Simulation summary

amorphous InGaZnO4 quenched at 3 K/ps, In atom (neighbours O at 2.08, 2.10, 2.13, 2.23 and 2.25 Å; nearest metal Ga at 3.21 Å; 2.32 Å from the defect) at an O vacancy (charge +1; the missing O was bonded to 3 In; nearest metals In at 1.8 Å, In at 2.3 Å, In at 2.4 Å, Ga at 2.9 Å and Ga at 3.5 Å) by LAK on r2SCAN geometries (remark: a learned potential made the glass; it may ionize in a larger cell; this form is never the stable one in HSE06) → net s spin on the atom (in its PAW sphere) 0.009 electrons, net p spin on the atom (in its PAW sphere) 0.003 electrons, net d spin on the atom (in its PAW sphere) 0.004 electrons
amorphous form of Ga2O3, Ga atom (neighbours O at 1.88, 1.91, 1.97 and 1.98 Å; H at 1.61 Å; nearest metal Ga at 2.83 Å; 1.61 Å from the defect) at an O vacancy holding one H (charge 0; as H on metal; the missing O was bonded to 3 Ga; nearest metals Ga at 1.7 Å, Ga at 1.8 Å, Ga at 2.1 Å, Ga at 3.4 Å and Ga at 3.4 Å) by HSE06 on r2SCAN geometries (remark: a learned potential made the glass; this form is never the stable one in HSE06) → net s spin on the atom (in its PAW sphere) 0.025 electrons, net p spin on the atom (in its PAW sphere) 0.029 electrons, net d spin on the atom (in its PAW sphere) 0.007 electrons